Q: What does DFT (PBEsol) give for PbTa2O6 in C2/m?
A: The directionally averaged hole effective mass (harmonic mean) is 0.718 m_e, the G$_{Hill}$ is 47.48 GPa, the Hill-averaged Young's modulus is 122.9 GPa, the largest normal-mode wavenumber at the simulation cell's Brillouin-zone center is 820.6 cm^-1, the VRH Poisson's ratio is 0.294 and the v$_{L}$ (polycrystal) is 4.422 km s⁻¹.

Task: estimate the HSE06 hybrid DFT result for TiRuV2N4 in P3m1.
Answer: near-Fermi-level density of states (DOS, window half-width ≈ 0.2 eV) 0.428 states/eV per atom

Q: What does HSE06 hybrid DFT give for Zr$_{2}$TaN$_{3}$ in Immm, no. 71?
A: The enthalpy of formation is -1.54 eV atom⁻¹.

Q: What does HSE06 hybrid DFT give for wurtzite GaN in P63mc (+2% biaxial strain in the (10-10) plane)?
A: The min. optical phonon freq. at Γ (imag. as negative) is 144.7 cm^-1.

Q: What does HSE06 hybrid DFT give for Pd3Au in I4/mmm (at 2 GPa) (remark: without LO-TO splitting)?
A: The highest phonon wavenumber at q = 0 (without LO–TO splitting) is 201 cm^-1.

Q: What does r2SCAN+rVV10+SOC give for Ag4Pt2GaSi in P-6m2?
A: The V/N is 16.9 A^3/atom.

Q: What does SevenNet-0 (machine-learned potential) give for beta-erbium dihydride in Fm-3m, no. 225 ((110) in-plane biaxial strain of +2%, no out-of-plane cell relaxation)?
A: The strain energy is 5.169 meV atom⁻¹ and the half-trace of the in-plane stress tensor (compression negative) is 3.626 GPa.

Q: What does HSE06 hybrid DFT give for NiAs-type aluminum arsenide (biaxially strained by +2.4% in the (0001) plane)?
A: The near-Fermi-level density of states (DOS, window half-width ≈ 0.2 eV) is 0.113 states/eV per atom, the strain energy is 11.11 meV atom⁻¹ and the half-trace of the in-plane stress tensor (compression negative) is 4.270 GPa.

Q: What does DFT (PBEsol) give for Ti$_{2}$Si$_{3}$C$_{5}$ in R3m, no. 160 (remark: without LO-TO splitting)?
A: The highest phonon wavenumber at q = 0 (without LO–TO splitting) is 839 cm^-1.

Q: What does DFT (PBEsol) give for Cu$_{3}$VS$_{3}$Se in R3m, no. 160?
A: The min. optical phonon freq. at Γ (imag. as negative) is 88.20 cm^-1, the relative permittivity ε$_{r}$ (electronic contribution, averaged over directions) is 7.915 and the static refractive index n(0) averaged over directions is 2.813.

Task: estimate the r2SCAN+rVV10 result for Ti$_{2}$VAl$_{2}$ in Amm2, no. 38.
Answer: near-Fermi-level density of states (DOS, window half-width ≈ 0.2 eV) 0.822 states/eV per atom

Q: What does DFT (PBEsol) give for KH$_{2}$N in P2$_{1}$/m, no. 11?
A: The static dielectric constant ε$_{0}$ is 12.6.